DFT results

crystal & space group & system & method & remark & result \\
\hline
TiV9O10 & C2/c & - & r2SCAN+U & - & shear modulus of elasticity 89 GPa; modulus of elasticity 229 GPa \\
strontium copper oxide (SrCu2O4) & I41/a & element: O & r²SCAN & - & surface oxygen vacancy formation energy 1.34 eV \\
W3Te2Se4 & Cm & - & r²SCAN & - & volumetric mass density 8.67 g/cm3; energy relative to competing phases 22 meV/atom; cohesive energy of the solid 4.71 eV atom⁻¹ \\
strontium cerium hafnium nitride (Sr2Ce4HfN8) & I4/mmm & - & r²SCAN & - & net magnetic moment μ 0.00 Bohr magnetons per atom \\
Ir4Si3As2Te3 & C2 & (110) facet & r2SCAN+rVV10 & may be polar & γ_surf 1.22 J/m^2 \\
lithium tin oxide (Li2Sn3O7) & C2 & - & r2SCAN+rVV10 & - & shear modulus of elasticity 67 GPa; modulus of elasticity 171 GPa \\
barium scandium ruthenium antimonide (BaSc2RuSb) & I4/mmm & - & r2SCAN+rVV10 & - & cell volume per atom 26.1 A^3/atom \\
CdInAlGeN4 & Pc & - & G₀W₀@r2SCAN (with r2SCAN's spin-orbit coupling added) & - & calculated lowest direct G₀W₀ quasiparticle gap including SOC 2.79 eV; lowest direct bandgap relative to the fundamental bandgap (one-shot GW with spin-orbit interaction) 0.08 eV \\